Calculated properties

Calculations on ScZrC<sub>2</sub> (R-3m) (with the lattice vectors of ScTiC<sub>2</sub>) with PBEsol yield a calculated band gap E<sub>g</sub> of 0.00 eV. Calculations on NbZr<sub>3</sub>O<sub>8</sub> (P-4m2) with PBEsol yield a calculated band gap E<sub>g</sub> of 0.00 eV. With RPBE, we obtain for antiperovskite Mn<sub>3</sub>AlC (with the lattice vectors of Mn<sub>3</sub>ZnC) a calculated band gap E<sub>g</sub> of 0.00 eV. Calculations on TiRu<sub>2</sub>Al (P4/mmm) with LDA yield a calculated band gap E<sub>g</sub> of 0.00 eV. With PBE, we obtain for cubic SrF2 (Fm-3m) (-0.8% biaxial strain in the (110) plane) a calculated band gap E<sub>g</sub> of 7.06 eV. Calculations on brookite (TiO<sub>2</sub>) (ε<sub>biax</sub> = -3% in the (001) plane) with LDA yield a calculated band gap E<sub>g</sub> of 2.18 eV. In the lab, unstrained TiO2 (brookite, Pbca) shows a band gap of 3.0 eV. With HSE06, we obtain for tetragonal perovskite BaTiO<sub>3</sub> (-1% uniaxial strain parallel to [100]) a calculated band gap E<sub>g</sub> of 3.33 eV. Experimentally, unstrained BaTiO3 (tetragonal, P4mm) has a band gap of 3.3 eV. With PBEsol, we obtain for InGa2AlSe6 (R3) (-3% uniaxial strain along [0001]) a calculated band gap E<sub>g</sub> of 0.00 eV.